Calculated properties

the first intermediate on the Si–N cleavage pathway for H2F3⁻ attack on the SiN_x model cluster SiF3-NHSiH3 in water (3 further explicit waters, etchant at 1 mol/L, associative path; at this point: adduct) was studied in B3LYP-D4/C-PCM, where its distance between the central Si and the leaving N equals 1.731 Å. Within B3LYP-D4/C-PCM, the intermediate in the aqueous cleavage of the Si-N bond of Si(OH)3-N(SiH3)2 (a cluster model of silicon nitride) by water (helped by NH4⁺) (3 further explicit waters, etchant at 1 mol/L, associative path; at this point: adduct) is found to have a distance between the central Si and the leaving N of 1.986 Å. Within ωB97X-D3(BJ), the pre-reaction complex of the gas-phase reaction MoOCl4 + Si(NH2)(OSiH3)3 → Mo(OSi(OSiH3)3)(NH2)Cl4 (singlet; second reactant: a molecular model of an amino group on oxide; surface modeled: silicon oxynitride) is found to have a Si-N internuclear distance for the bond broken in going from reactants to products of 1.77 Å, a Mayer bond order of the reaction's scissile Si–N bond of 0.98, a Mo–N distance (bond formed in the reaction) of 2.27 Å, a Mo-N Mayer bond order (bond formed by the reaction) of 0.50, a Si–O distance (bond formed in the reaction) of 3.00 Å and a Si-O Mayer bond order (bond formed by the reaction) of 0.02. Within B3LYP-D4/C-PCM, the first intermediate on the Si–N cleavage pathway for NH2O⁻ attack on the SiN_x model cluster Si(NHSiH3)2(OH)-NHSiH3 in water (3 further explicit waters, etchant at 1 mol/L, associative path; at this point: adduct) is found to have a distance between the central Si and the leaving N of 1.829 Å.